crystal; space group; case; method; remark; surface energy per unit area [J m⁻²]
monoclinic Au2TeS2(111); C2/m, monoclinic; -; r²SCAN+rVV10; -; 0.27
Sn2TeS; P21/m; (101) surface; r²SCAN+rVV10; perhaps lowered by a distortion; 0.35
KY(TeO3)2; Pnma; (101) surface; r2SCAN meta-GGA; -; 0.34
CaAg2Ga; Pnma; (100) surface; r2SCAN meta-GGA; -; 0.95
rhombohedral Ho5Li3S8(01-12); R-3m, rhombohedral; -; r2SCAN meta-GGA; -; 0.60
fcc lanthanum(111); -; -; r2SCAN meta-GGA; -; 0.73
chalcopyrite magnesium silicon phosphide(110); -; -; r2SCAN meta-GGA; -; 0.90
orthorhombic Mn2Li2Si2O7(100); Ama2, orthorhombic; -; r²SCAN+U+rVV10; may be polar; 1.07